Simulation summary

DFT-r2SCAN predicts that Mg₄MnTa₃N₈ (R3̄m) has a Mn 3d orbital occupancy per atom of 5.3, a band center ε_3d − EF of occupied Mn states of -3.26 eV, a Ta 5d orbital occupancy per atom of 2.9, a band center ε_5d − EF of occupied Ta states of -5.42 eV, a N 2p orbital occupancy per atom of 4.5 and a band center ε_2p − EF of occupied N states of -4.76 eV. DFT-r2SCAN gives Sc₁₂Co₆Cu (Im3̄) a Sc 3d orbital occupancy per atom of 1.9, a band center ε_3d − EF of occupied Sc states of -1.46 eV, a Co 3d orbital occupancy per atom of 8.0, a band center ε_3d − EF of occupied Co states of -1.93 eV, a Cu 3d orbital occupancy per atom of 9.7 and a band center ε_3d − EF of occupied Cu states of -2.86 eV. DFT-r2SCAN predicts that Rb2LaF6 (P-62m) has a F 2p orbital occupancy per atom of 5.6 and a band center ε_2p − EF of occupied F states of -1.04 eV. DFT-r2SCAN gives PbZrO₄ (I4₁md) a Pb 6s orbital occupancy per atom of 0.9, a band center ε_6s − E_VBM of occupied Pb states of -6.95 eV, a Pb 6p orbital occupancy per atom of 0.8, a band center ε_6p − E_VBM of occupied Pb states of -3.48 eV, a Zr 4d orbital occupancy per atom of 1.6 and a band center ε_4d − E_VBM of occupied Zr states of -2.99 eV. r²SCAN+U+rVV10 gives Co3MnO8 (R-3m) a Co 3d orbital occupancy per atom of 6.9, a band center ε_3d − E_VBM of occupied Co states of -3.55 eV, a Mn 3d orbital occupancy per atom of 4.8, a band center ε_3d − E_VBM of occupied Mn states of -3.79 eV, an O 2p orbital occupancy per atom of 4.8 and a band center ε_2p − E_VBM of occupied O states of -2.96 eV. r²SCAN+rVV10 gives C₇H₆N₄O₂ (P2₁/c) a N 2p orbital occupancy per atom of 3.4 and a band center ε_2p − E_VBM of occupied N states of -4.67 eV. DFT-r2SCAN predicts that Sc3Ir2Ga9 (Immm) has a Sc 3d orbital occupancy per atom of 1.9, a band center ε_3d − EF of occupied Sc states of -2.37 eV, an Ir 5d orbital occupancy per atom of 8.1, a band center ε_5d − EF of occupied Ir states of -3.33 eV, a Ga 4s orbital occupancy per atom of 1.0 and a band center ε_4s − EF of occupied Ga states of -7.75 eV. DFT-r2SCAN gives Y₆AgAl₂ (Immm) an Y 4d orbital occupancy per atom of 2.0, a band center ε_4d − EF of occupied Y states of -1.13 eV, an Ag 4d orbital occupancy per atom of 9.7, a band center ε_4d − EF of occupied Ag states of -4.86 eV, an Al 3p orbital occupancy per atom of 2.6 and a band center ε_3p − EF of occupied Al states of -1.61 eV.